DFT results

Sn3GeSSe7 [Cm, #8]
functional: HSE06+D3
calculated band gap: 1.19 eV

YbSn3 [Pm-3m], (111) surface, 5.3 Å film
functional: BEEF-vdW
vacuum work function: 3.74 eV

Al2GaP2As [I-4m2, #119]
functional: DFT-PBEsol
stiffness matrix element C13: 60.04 GPa
stiffness matrix element C33: 123.1 GPa
stiffness matrix element C44: 57.77 GPa
Poisson's ratio ν_H in the Hill approximation: 0.264
calculated Vickers hardness (empirical relation): 6.857 GPa

B1 PbSe, Pt_{Pb} center, 1 in 16
functional: DFT-r2SCAN
unit-cell parameter a: 6.128 Å
volume change per atom: -2.606 %

Pt7V [I4/mmm, #139]
functional: DFT (LDA)
magnetic moment: 0.07 Bohr magnetons per atom

2H-NiBaO3 [P6_3/mmc, #194], Ge_{O} center, 1 in 18
functional: PBEsol+DMFT
highest long-lived on-site d-electron moment in the paramagnetic (PM) phase: 0.908 Bohr magnetons
maximum equal-time d-shell moment: 1.333 Bohr magnetons

MoWTaTi [F-43m, #216], Vac_{Mo}^0 center, 32-atom cell, from the pure elements
functional: r²SCAN-L
remark: doubtful: it includes the strain energy of another functional's geometry
formation energy: 2.64 eV

SnGe2Te3 [P3m1, #156], Sb_{Te} center (site 3 of 3), 8.33% Sb
functional: r²SCAN+rVV10
unit-cell parameter a: 4.203 Å
length of lattice vector c: 11.25 Å
doped-site bond distance d_avg, averaged over the 3 nearest neighbours: 2.770 Å
volume change per atom: -0.975 %